First-principles data

1. CuGe10MoTe8Se4 (P3m1): r2SCAN+rVV10 G-modulus 24 GPa, tensile modulus 61 GPa